DFT results

Q: What does B2GP-PLYP-D3(BJ)//ωB97X-D3(BJ) give for the gas-phase ion-pair formation e⁻ + InCl2(OPh) → InCl(OPh)⁺ (rearranged) + Cl⁻ + e⁻ (remark: not checked against measurements)?
A: The thermochemical threshold Eth(0 K) is 7.60 eV.